Computed values

## IrCo4Al5 (P4/mmm), (110) surface, 8.1 Å film
BEEF-vdW results
E_vac − E_F: 5.12 eV

## tetragonal ScGeTe (100) (P4/nmm), 13.4 Å thick
hybrid DFT (HSE06) results
E_vac − E_F: 4.57 eV

## monoclinic ScPdAu4 (010) (C2/m), 8.6 Å thick
v2-sregTM results
E_vac − E_F: 4.88 eV

## GdB2, (11-20)-oriented film, thickness of about 8 Å, with substitution of the outermost Gd by Hf
hybrid DFT (HSE06) results
E_vac − E_F: 4.12 eV

## tetragonal BaTiRhP2 (100) (I-4m2), 7.9 Å thick
DFT (PBEsol) results
E_vac − E_F: 3.64 eV

## tetragonal Sr2PdGa10 (101) (I4/mmm), 4.3 Å thick
SG4 results
E_vac − E_F: 3.75 eV

## LaNiCu2 (P-1), (110) surface, 12.1 Å film
hybrid DFT (HSE06) results
E_vac − E_F: 2.95 eV

## Ir2PdSn4 (R-3m), (10-11) surface, 7.2 Å film
vdW-DF results
E_vac − E_F: 4.24 eV

## ScHf2NiCu2Al3 (Amm2), (010) surface, 22.3 Å film
hybrid DFT (HSE06) results
E_vac − E_F: 3.49 eV

## trigonal PdAu3Sn6 (11-20) (P3m1), 6.8 Å thick
hybrid DFT (HSE06) results
E_vac − E_F: 4.37 eV

## hexagonal Ti6ZnTe2 (10-10) (P-62m), 18.3 Å thick
DFT (r2SCAN) results
E_vac − E_F: 3.65 eV

## PtZnIn, (110)-oriented film, roughly 11 angstroms thick
DFT (PBEsol) results
E_vac − E_F: 4.40 eV

## tetragonal Au6CuIn2 (001) (P4_2/mnm), 8.0 Å thick
HISS results
E_vac − E_F: 4.53 eV

## CoAuAgSn2 (P3m1), (11-20) surface, 8.7 Å film
vdW-DF2 results
remark: doubtful: the cells may differ in a second way, such as a distortion that only some of them made, so their differences needn't come from the stated change
E_vac − E_F: 4.51 eV

## NbPd4 (I4/m), (100) surface, 9.4 Å film
vdW-DF3-opt2 results
E_vac − E_F: 4.77 eV

## Pd7Al3 (C2/m), (110) surface, 15.4 Å film
DFT (LDA) results
E_vac − E_F: 4.86 eV

## tetragonal BaNiSnGe2 (100) (I4mm), 6.9 Å thick
DFT (PBEsol) results
E_vac − E_F: 3.57 eV

## monoclinic Co2Ni8Zn (100) (C2/m), 12.2 Å thick
DFT (PBEsol) results
E_vac − E_F: 4.55 eV

## FePt3Ga (C2/c), (100) surface, 6.5 Å film
hybrid DFT (HSE06) results
E_vac − E_F: 4.91 eV

## tetragonal HfRh2Al5 (100) (I4/mmm), 4.1 Å thick
hybrid DFT (HSE06) results
E_vac − E_F: 4.34 eV

## tetragonal Pt2CuZn (100) (I4/mmm), 9.9 Å thick
hybrid DFT (HSE06) results
E_vac − E_F: 4.89 eV

## hexagonal Zr2NiP2 (10-10) (P6_3/mmc), 13.0 Å thick
optPBE-vdW results
E_vac − E_F: 3.99 eV

## MnFeSn4 (I422), (100) surface, 12.9 Å film
DFT (PBEsol) results
E_vac − E_F: 4.32 eV

## tetragonal WIr5Al4 (101) (P4/mmm), 11.4 Å thick
SG4 results
E_vac − E_F: 4.02 eV